In3GeTe4 [R-3m] | r2SCAN | resistivity at 300 K of a square wire 8 nm wide in r2SCAN: 105.0 μΩ cm
Sc8Bi7Se [Fm-3m, no. 225] | r2SCAN | resistivity at 300 K of a square wire 8 nm wide in r2SCAN: 55.6 μΩ cm
ScHf3Be4Ge4 [P-6m2, no. 187] | r2SCAN | resistivity at 300 K of a square wire 8 nm wide in r2SCAN: 36.2 μΩ cm
Ni3CuZn4 [I4/mmm] | r2SCAN | resistivity at 300 K of a square wire 8 nm wide in r2SCAN: 10.8 μΩ cm
Hf6O [P-31c, no. 163] | r2SCAN | resistivity at 300 K of a square wire 8 nm wide in r2SCAN: 76.6 μΩ cm
ScTaB4 [Immm, no. 71] | r2SCAN | resistivity at 300 K of a square wire 8 nm wide in r2SCAN: 28.9 μΩ cm
Hf3RuOs2 [P4/mmm, no. 123] | r2SCAN | resistivity at 300 K of a square wire 8 nm wide in r2SCAN: 33.8 μΩ cm
TbScB4 [P6/mmm, no. 191] | r2SCAN | resistivity at 300 K of a square wire 8 nm wide in r2SCAN: 25.5 μΩ cm